* Ti<sub>5</sub>Mn<sub>4</sub>Cu intermetallic [P4/mmm]: DFT-PBEsol transverse speed of sound in a polycrystal 2.725 km/s, elastic Debye temperature 389.0 K
* strontium lead zirconium oxide SrPbZr<sub>3</sub>O<sub>8</sub> [Cm]: LC-ωPBE transverse speed of sound in a polycrystal 2.783 km/s, elastic Debye temperature 371.1 K
* Ru<sub>3</sub>Rh intermetallic [Imm2]: DFT-PBEsol transverse speed of sound in a polycrystal 3.837 km/s, elastic Debye temperature 535.6 K
* ordered MgSb<sub>1.5</sub>As<sub>0.5</sub> [Cm]: PET-OMAD-S (machine-learned potential) transverse speed of sound in a polycrystal 2.003 km/s, elastic Debye temperature 224.3 K